The adsorbed product of the step O-H* + (O)2AlMe* → (O)3Al* + CH4 (earlier: AlMe3 monomer binds at O-H and loses Me as CH4, then the grafted group loses Me as CH4 to another O-H) on non-crystalline SiO2 carrying 4.1 OH per nm² of surface (coverage 0.69 per nm²) was studied in r²SCAN on r²SCAN+rVV10 geometries (remark: one small patch, and a learned potential made the glass; the surface is metastable, as it has a lower form; the product may have lower forms), where its adsorption-induced vacuum level shift ΔE_vac (relative to the surface without adsorbate) equals -0.30 eV. Within r²SCAN on r²SCAN+rVV10 geometries, intact adsorbed dicobalt hexacarbonyl tert-butylacetylene on hydroxylated α-Al2O3(0001) (15.3 bridging OH/nm²) (coverage 0.73 per nm²) is found to have an adsorption-induced vacuum level shift ΔE_vac (relative to the surface without adsorbate) of 0.31 eV.